AlGa3Se4TeS (Pm) by PET-OMat-S+D3(BJ) (machine-learned potential) -> formation energy -0.58 eV per atom
YAlSi2 (P-3m1), (10-11) surface, 13.5 Å film by HSE06 hybrid DFT (remark: doubtful) -> density of electronic states g(E) within roughly 0.2 eV on either side of the Fermi level 0.372 states/eV per atom
barium gallate (Cc) by r2SCAN-L -> calculated maximum bandgap in the neighbourhood of the Fermi energy 3.155 eV, calculated highest occupied to lowest unoccupied eigenvalue gap 3.155 eV
(10$\bar{1}$0)-oriented CMoW surface (P$\bar{3}$m1), thickness t = 5.3 Å by r2SCAN+SOC -> calculated E$_{gap}$ 0.00 eV
InAsS (P21/m), Si substituting for As, 1 in 8 by r2SCAN-L (remark: doubtful: it includes the strain energy of another functional's geometry) -> substitution energy 0.70 eV
C$_5$Hf$_4$Ti (I4/m), Ta substitutional on Ti, 1 out of 4 by r2SCAN meta-GGA -> substitution energy -0.16 eV
Hf3ZrSe7Te (P3m1), Br substituting for Se (site 5 of 7), 1 in 21 by r2SCAN+D3(BJ) -> lattice constant a 3.766 Å, c-axis length 25.21 Å, average distance from the impurity site to the 3 nearest atoms 2.827 Å, relative change in mean atomic volume -0.072 %
PtSc$_6$Te$_2$ (P$\bar{6}$2m) by mTASK -> density of electronic states g(E) within roughly 0.2 eV on either side of the Fermi level 0.901 states/eV per atom
Ga$_5$P$_4$Sb (I$\bar{4}$) by PET-OMAD-S+D3(BJ) (machine-learned potential) -> G$_{Hill}$ 42.55 GPa, Young's modulus (Voigt–Reuss–Hill average) 107.7 GPa, C$_{11}$ 124.1 GPa, C$_{12}$ 47.42 GPa, C$_{13}$ 58.11 GPa, C$_{33}$ 114.5 GPa
YAgCuIn (F-43m), (110) surface, 4.8 Å film by DFT-LDA -> workfunction 3.90 eV
InSbSe, Te substitutional on Sb (site 2 of 2) in a sheet, 1 out of 12 by r2SCAN meta-GGA (remark: doubtful) -> workfunction 3.73 eV
(11$\bar{2}$0)-oriented BaIO$_6$Rh surface (P312), thickness t = 5.2 Å by HSE06 hybrid DFT -> electron affinity (EA) 4.11 eV
AlO$_6$Sc$_3$ (C2/m), neutral missing Sc atom (6-fold site), 40-site supercell by HISS -> calculated maximum bandgap in the neighbourhood of the Fermi energy 3.142 eV, calculated highest occupied to lowest unoccupied eigenvalue gap 0.000 eV, total magnetic moment per cell 3 μ_B, largest on-site spin moment 0.742 μ_B
BaS3 (Aea2), (100) surface, 13.7 Å film by HISS -> electron affinity (EA) 2.56 eV
CdHgMgPbSe$_4$ (I$\bar{4}$) by DFT (PBEsol) -> incompressibility 45 GPa
(110)-oriented GeHgSe surface (Pmn2$_1$), thickness t = 13.3 Å by HSE12 -> calculated lowest direct band-gap energy E$_{dir}$ 1.206 eV